Computed values

| formula | case | functional | remark | bond distance R(C–F) [Å] | shortest adsorbate–surface C–W distance [Å] | longest adsorbate–surface C–W bond [Å] | height along the surface normal, measured from the adsorbate-free slab's topmost heavy atom [Å] |
|---|---|---|---|---|---|---|---|
| adsorbate-free W (110) facet | C atom (in CF; bonded to F, and to 4 W of the surface) of reacted CF3 (split into CF (on W) and 2 × F (on W)), coverage 0.88 per nm² | r2SCAN+rVV10 | other products may be lower | 1.36 | 2.08 | 2.49 | 1.3 |